Calculated properties

crystal & case & functional & remark & result \\
\hline
amorphous InGaZnO4 of low density (5.24 g/cm³) & O atom (bonded to 1 In and 2 Ga; 2.70 Å from the defect) at an O vacancy holding one H (charge -1; as H on metal; the missing O was bonded to 1 In, 1 Ga and 1 Zn; nearest metals Zn at 1.6 Å, Ga at 2.1 Å, In at 2.7 Å, In at 3.6 Å and In at 3.7 Å) & DFT-r2SCAN & such values missed their lab check; a learned potential made the glass; metals trap two of the electrons, and in HSE06 such forms are almost never as stable as charge +1; includes a lasting rearrangement of the glass & quadrupole coupling C_Q of ¹⁷O 5.90 MHz; field-gradient asymmetry η 0.36 \\
In-Ga-O in the amorphous phase (In:Ga at. ratio 1:2) & O atom (bonded to 1 In and 2 Ga; 3.06 Å from the defect) at an O vacancy holding two H (charge +2; as one H on metal and a hydroxyl; the missing O was bonded to 4 Ga; nearest metals Ga at 1.8 Å, Ga at 2.0 Å, Ga at 2.2 Å, Ga at 2.2 Å and Ga at 3.3 Å) & HSE06 on r2SCAN geometries & such values missed their lab check; a learned potential made the glass & quadrupole coupling C_Q of ¹⁷O 5.67 MHz \\